Simulation summary

a Cu(100) (Fm-3m)/KYS2(10-11) (R-3m) junction was studied in r²SCAN+rVV10 (remark: this method failed a lab check: work of separation), where its work of separation W_sep equals 0.821 J/m^2.
Within r²SCAN+rVV10, P63/mmc Ti2GaC(0001) on Fm-3m Ag(111) is found to have a work of separation W_sep of 3.29 J/m^2, a shortest nearest-neighbour distance across the interface of 2.63 angstrom and a Φ(film) − Φ(substrate) of 0.305 eV.
a PtCoO2(01-12) (R-3m)/Cu(100) (Fm-3m) junction, fit 4 was studied in r²SCAN+rVV10, where its work of separation W_sep equals 2.47 J/m^2, its shortest nearest-neighbour distance across the interface equals 1.92 angstrom and its Φ(film) − Φ(substrate) equals 0.440 eV.
a GeTe(110) (Fm-3m)/ZnCl2(010) (Pna2_1) junction was studied in r²SCAN+rVV10, where its work of separation W_sep equals 0.355 J/m^2, its shortest nearest-neighbour distance across the interface equals 2.55 angstrom and its interface dipole equals -1.21 eV.
a Si3N4(10-10) (P31c)/Cu3VS4(110) (P-43m) junction was studied in r²SCAN+rVV10, where its work of separation W_sep equals 1.74 J/m^2, its shortest nearest-neighbour distance across the interface equals 1.87 angstrom and its interface dipole equals 0.901 eV.
the Rh(111)/rock salt-type CaO(001) interface was studied in r²SCAN+rVV10, where its interface spacing equals 2.51 angstrom.
Ccce AuSn4(010) on Pm-3m BaZrO3(100) was studied in r²SCAN+rVV10 with HSE06 band edges (remark: this method failed a lab check: a barrier's change between two metals on one substrate), where its n-type barrier height equals 1.46 eV and its p-type barrier height equals 3.22 eV.
Within r²SCAN+rVV10 with HSE06 band edges, Sr3GaN3(0001) (P6_3/m) deposited on CeO2(111) (Fm-3m) is found to have a VBO (film relative to the substrate) of 2.01 eV and a CBO (film relative to the substrate) of -0.0485 eV.
Within r²SCAN+rVV10 with HSE06 band edges, CaO(100) (Fm-3m) deposited on GaN(11-20) (P6_3mc) is found to have a VBO (film relative to the substrate) of -0.672 eV and a CBO (film relative to the substrate) of 1.44 eV. Measurements on the interface of GaN with CaO find a valence band offset of 1 eV (GaN's edge is the higher, film, XPS) and a conduction band offset of 2.5 eV (CaO's edge is the higher, film, XPS).
C2/m BaBiO3(10-1) on Fm-3m GeTe(110) was studied in r²SCAN+rVV10, where its work of separation W_sep equals 1.38 J/m^2, its shortest nearest-neighbour distance across the interface equals 1.76 angstrom and its interface dipole equals 0.276 eV.
Within r²SCAN+rVV10 with HSE06 band edges, NaErS2(10-14) (R-3m) deposited on InP(110) (F-43m) (remark: 4f levels left out) is found to have a VBO (film relative to the substrate) of -1.22 eV and a CBO (film relative to the substrate) of 0.532 eV.
a BaF2(110) (Fm-3m)/PbS(100) (Fm-3m) junction, fit 2 was studied in r²SCAN+rVV10, where its work of separation W_sep equals 0.497 J/m^2, its shortest nearest-neighbour distance across the interface equals 2.90 angstrom and its interface dipole equals -1.15 eV.